Computed values

* the aqueous cleavage of the Ti-N bond of TiF3-NH2 (a cluster model of the oxidised surface of a nitride of Ti) by H3PO4, 3 further explicit waters, etchant at 1 mol/L, a path on which the metal first binds the new group: LC-ωPBE-D3(BJ)/SMD//B3LYP-D4 (remark: this method missed its lab check; the change with temperature is unreliable; the metal has fewer neighbors than in many solids, so may react far more easily than its film; the metal may hold too few waters; ωB97M-V's barriers on metals are below measured ones) log10 of the Eyring rate per bond in s⁻¹ (80 °C, 1 mol/L of etchant) 5.3, log10 of the Eyring rate per bond in s⁻¹ (160 °C, 1 mol/L of etchant) 6.6
* Si-Si bond cleavage in SiH2(SiH3)-SiH3 (a cluster model of silicon) by OH⁻ in aqueous solution, etchant at 1 mol/L, no additional explicit waters, associative path: DLPNO-CCSD(T)/CBS//B3LYP-D4 plus ωB97M-V/SMD solvation (remark: this method missed its lab check; the change with temperature is unreliable; with so few waters the barrier may be far off) log10 of the Eyring rate per bond in s⁻¹ (80 °C, 1 mol/L of etchant) 7.4
* Ge(GeH3)(OH)F-GeH3 + CH3COOOH reaction (aqueous Ge-Ge oxidation, cluster model of Ge), extra explicit H2O: 3, etchant: 1 mol/L, reaction type: multistep oxidation: LC-ωPBE-D3(BJ)/SMD//B3LYP-D4 (remark: this method missed its lab check; the change with temperature is unreliable; B3LYP-D4 and ωB97M-V disagree, so the saddle may be misplaced; ωB97M-V's barriers for Ge and SiGe are far above those from measured etch rates) log10 of the Eyring rate per bond in s⁻¹ (80 °C, 1 mol/L of etchant) -7.6
* H3PO4-induced splitting of MoO2(OH)-OMoO2OH (MoO3 model cluster) at its Mo–O bond under aqueous conditions, plus 2 explicit H2O, etchant conc. 1 M, route beginning with attachment of the incoming group to the metal: LC-ωPBE-D3(BJ)/SMD//B3LYP-D4 (remark: this method missed its lab check; the change with temperature is unreliable; a lower path may exist; the metal has fewer neighbors than in many solids, so may react far more easily than its film; the metal may hold too few waters; ωB97M-V's barriers on metals are below measured ones; forms with a further bridge, which can be much lower, were left out) log10 of the Eyring rate per bond in s⁻¹ (80 °C, 1 mol/L of etchant) 8.2, log10 of the Eyring rate per bond in s⁻¹ (160 °C, 1 mol/L of etchant) 7.1
* Si-N bond breaking by HF(aq) plus H3O⁺(aq) in SiCN modeled as a Si(OH)3-N(CH3)SiH3 cluster, 1 M pre-complexed etchant, +3 explicit H2O, associative route: ωB97M-V/C-PCM//B3LYP-D4 (remark: this method missed its lab check; the change with temperature is unreliable; ωB97M-V's Si-N barriers are far below those from measured etch rates) log10 of the Eyring rate per bond in s⁻¹ (80 °C, 1 mol/L of preassociated etchant) 8.2
* the aqueous cleavage of the Sn-N bond of SnF3-NHSn(OH)3 (a cluster model of the oxidised surface of a nitride of Sn) by water, 3 further explicit waters, in pure water, hydrolysis: LC-ωPBE-D3(BJ)/SMD//B3LYP-D4 (remark: this method missed its lab check; the change with temperature is unreliable; the metal has fewer neighbors than in many solids, so may react far more easily than its film; the metal may hold too few waters; ωB97M-V's barriers on metals are below measured ones; forms with a further bridge, which can be much lower, were left out) log10 of the Eyring rate per bond in s⁻¹ (80 °C, in pure water) -0.7, log10 of the Eyring rate per bond in s⁻¹ (160 °C, in pure water) 1.9
* Hf-O bond breaking in the cluster Hf(OH)3-OZr(OH)3, modelling doped or mixed HfO2, by HF together with H3O⁺ in aqueous solution, 3 additional explicit water molecules, 1 M preassociated etchant, incoming ligand binds to the metal first: PBE0-D3(BJ)/SMD//B3LYP-D4 (remark: this method missed its lab check; the change with temperature is unreliable; the metal has fewer neighbors than in many solids, so may react far more easily than its film; the metal may hold too few waters; ωB97M-V's barriers on metals are below measured ones; forms with a further bridge, which can be much lower, were left out) log10 of the Eyring rate per bond in s⁻¹ (80 °C, 1 mol/L of preassociated etchant) 3.8
* In–O bond cleavage in In(OH)2(H2O)-OIn(OH)2(H2O) (a cluster model of In2O3) by F⁻ in aqueous solution, plus 3 explicit H2O, etchant conc. 1 M, route beginning with attachment of the incoming group to the metal: LC-ωPBE-D3(BJ)/SMD//B3LYP-D4 (remark: this method missed its lab check; the change with temperature is unreliable; the metal has fewer neighbors than in many solids, so may react far more easily than its film; the metal may hold too few waters; ωB97M-V's barriers on metals are below measured ones; forms with a further bridge, which can be much lower, were left out) log10 of the Eyring rate per bond in s⁻¹ (80 °C, 1 mol/L of etchant) 7.4
* SiH(SiH3)F-H + F⁻ (aqueous Si-H cleavage, Si cluster model), associative pathway, 3 additional explicit waters, etchant concentration 1 mol/L: ωB97M-V/C-PCM//B3LYP-D4 (remark: this method missed its lab check; the change with temperature is unreliable) log10 of the Eyring rate per bond in s⁻¹ (80 °C, 1 mol/L of etchant) -1.6
* aqueous cleavage of the Si-O bond of Si(OH)2F-OH by HF2⁻ with NH4⁺, 1 M pre-complexed etchant, +3 explicit H2O, associative route: r2SCAN-D4/SMD//B3LYP-D4 (remark: this method missed its lab check; the change with temperature is unreliable) log10 of the Eyring rate per bond in s⁻¹ (80 °C, 1 mol/L of preassociated etchant) 7.7
* the aqueous cleavage of the Sn-O bond of Sn(OH)-OSnOH (a cluster model of SnO) by HF, 3 further explicit waters, etchant at 1 mol/L, a path on which the metal first binds the new group: PBE0-D3(BJ)/SMD//B3LYP-D4 (remark: this method missed its lab check; the change with temperature is unreliable; rough, as its top isn't a saddle; the metal has fewer neighbors than in many solids, so may react far more easily than its film; the metal may hold too few waters; ωB97M-V's barriers on metals are below measured ones; forms with a further bridge, which can be much lower, were left out) log10 of the Eyring rate per bond in s⁻¹ (80 °C, 1 mol/L of etchant) 7.9
* aqueous cleavage of the Ge-Ge bond of Ge(OH)2-Ge on an edge of a ten-atom cage cut from germanium and capped with H, as on a (100) face (a cluster model of germanium) by OH⁻, associative pathway, 3 additional explicit waters, etchant concentration 1 mol/L: PBE0-D3(BJ)/SMD//B3LYP-D4 (remark: this method missed its lab check; the change with temperature is unreliable; ωB97M-V's barriers for Ge and SiGe are far above those from measured etch rates) log10 of the Eyring rate per bond in s⁻¹ (80 °C, 1 mol/L of etchant) 0.2
* the aqueous cleavage of the Si-C bond of Si(OH)F2-CH2SiH3 (a cluster model of SiC or SiCO) by water (helped by ethylenediamine), 3 further explicit waters, etchant at 1 mol/L, associative path: PBE0-D3(BJ)/SMD//B3LYP-D4 (remark: this method missed its lab check; the change with temperature is unreliable) log10 of the Eyring rate per bond in s⁻¹ (80 °C, 1 mol/L of etchant) -6.8
* aqueous Si–Si hydrolysis of the silicon model cluster SiF3–SiH2OH, associative pathway in pure water, 3 extra explicit H2O: DLPNO-CCSD(T)/CBS//B3LYP-D4 plus ωB97M-V/SMD solvation (remark: this method missed its lab check; the change with temperature is unreliable) log10 of the Eyring rate per bond in s⁻¹ (80 °C, in pure water) -3.2, log10 of the Eyring rate per bond in s⁻¹ (160 °C, in pure water) -1.7
* aqueous cleavage of the Si-Si bond of Si(NH2)3-SiH3 (a cluster model of silicon-rich nitride) by HF2⁻, associative pathway, 3 additional explicit waters, etchant concentration 1 mol/L: ωB97M-V/C-PCM//B3LYP-D4 (remark: this method missed its lab check; the change with temperature is unreliable; probably overstates the barrier, as another protonated group would leave first; a lower path may exist) log10 of the Eyring rate per bond in s⁻¹ (80 °C, 1 mol/L of etchant) 3.1
* H3O⁺-assisted HF scission of the B–N bond in B(NH2)2–NHB(NH2)2 in water (boron nitride cluster model), 1 M pre-complexed etchant, +3 explicit H2O, associative route: ωB97M-V/C-PCM//B3LYP-D4 (remark: this method missed its lab check; the change with temperature is unreliable; probably overstates the barrier, as another protonated group would leave first) log10 of the Eyring rate per bond in s⁻¹ (80 °C, 1 mol/L of preassociated etchant) 1.5
* cleavage of the Si-N bond in SiF3-N(SiH3)2 (a Si3N4 model cluster) by aqueous F⁻, associative pathway, 4 additional explicit waters, etchant concentration 1 mol/L: r2SCAN-D4/SMD//B3LYP-D4 (remark: this method missed its lab check; the change with temperature is unreliable; ωB97M-V's Si-N barriers are far below those from measured etch rates) log10 of the Eyring rate per bond in s⁻¹ (80 °C, 1 mol/L of etchant) 6.7
* aqueous-phase acidic hydrolysis of the silicon–nitrogen bond by H3O⁺ in silicon nitride modeled as the SiF3-N(SiH3)2 cluster, associative pathway, 4 additional explicit waters, etchant concentration 1 mol/L: r2SCAN-D4/SMD//B3LYP-D4 (remark: this method missed its lab check; the change with temperature is unreliable; probably too high, as the hydronium must stay beside the bond; ωB97M-V's Si-N barriers are far below those from measured etch rates) log10 of the Eyring rate per bond in s⁻¹ (80 °C, 1 mol/L of etchant) 4.7, log10 of the Eyring rate per bond in s⁻¹ (160 °C, 1 mol/L of etchant) 4.4
* H2SO4-induced splitting of Al(OH)2(H2O)-NHAl(OH)2(H2O) (AlN model cluster) at its Al–N bond under aqueous conditions, 3 additional explicit water molecules, 1 M preassociated etchant, incoming ligand binds to the metal first: PBE0-D3(BJ)/SMD//B3LYP-D4 (remark: this method missed its lab check; the change with temperature is unreliable; the metal has fewer neighbors than in many solids, so may react far more easily than its film; the metal may hold too few waters; ωB97M-V's barriers on metals are below measured ones; forms with a further bridge, which can be much lower, were left out) log10 of the Eyring rate per bond in s⁻¹ (80 °C, 1 mol/L of preassociated etchant) 3.1, log10 of the Eyring rate per bond in s⁻¹ (160 °C, 1 mol/L of preassociated etchant) 5.0
* rupture of the Si–O linkage of SiF3-OH by H3PO4 acting together with H3O⁺ in water, 1 M pre-complexed etchant, +3 explicit H2O, associative route: PBE0-D3(BJ)/SMD//B3LYP-D4 (remark: this method missed its lab check; the change with temperature is unreliable) log10 of the Eyring rate per bond in s⁻¹ (80 °C, 1 mol/L of preassociated etchant) 2.8, log10 of the Eyring rate per bond in s⁻¹ (160 °C, 1 mol/L of preassociated etchant) 2.7
* the aqueous cleavage of the Si-O bond of Si(CH3)2-O in the ring Si(CH3)2O(SiH2O) (a cluster model of a low-k organosilicate) by HF2⁻, 3 further explicit waters, etchant at 1 mol/L, associative path: PBE0-D3(BJ)/SMD//B3LYP-D4 (remark: this method missed its lab check; the change with temperature is unreliable) log10 of the Eyring rate per bond in s⁻¹ (80 °C, 1 mol/L of etchant) 5.7
* HF-induced splitting of Si(OSiH3)2(OH)-OH (SiO2 model cluster) at its Si–O bond under aqueous conditions, associative pathway, 3 additional explicit waters, etchant concentration 1 mol/L: ωB97M-V/C-PCM//B3LYP-D4 (remark: this method missed its lab check; the change with temperature is unreliable) log10 of the Eyring rate per bond in s⁻¹ (80 °C, 1 mol/L of etchant) 1.7
* aqueous reaction Si(NH2)3-NH2 + H3PO4 + H3O⁺ (Si–N cleavage, silicon nitride cluster model), 1 M pre-complexed etchant, +3 explicit H2O, associative route: LC-ωPBE-D3(BJ)/SMD//B3LYP-D4 (remark: this method missed its lab check; the change with temperature is unreliable; ωB97M-V's Si-N barriers are far below those from measured etch rates) log10 of the Eyring rate per bond in s⁻¹ (80 °C, 1 mol/L of preassociated etchant) 3.7, log10 of the Eyring rate per bond in s⁻¹ (160 °C, 1 mol/L of preassociated etchant) 5.5
* the aqueous cleavage of the Si-O bond of Si(NH2)(OH)2-OSiH3 (a cluster model of silicon oxynitride) by two HF, 3 further explicit waters, etchant at 1 mol/L, its parts already together, associative path: ωB97M-V/C-PCM//B3LYP-D4 (remark: this method missed its lab check; the change with temperature is unreliable; probably overstates the barrier, as another protonated group would leave first) log10 of the Eyring rate per bond in s⁻¹ (80 °C, 1 mol/L of preassociated etchant) 5.8